Simulation summary

We ran MS-PBEl on triclinic BeZnGe2P2As2 (P1) and found that its hole conductivity effective mass (directional harmonic mean) is 0.230 mₑ and its mixing energy relative to BeGePAs and ZnGePAs in the Cc structure is 10.29 meV/atom. When Pd4InGaAl4 (C2/m) (-3% uniaxial strain along [001], other dimensions held) is calculated with DFT-r2SCAN, the DOS near EF (about ±0.2 eV) is 0.232 states/eV per atom, the strain energy Es is 10.35 meV/atom and the uniaxial stress σ (positive in tension) is -6.922 GPa.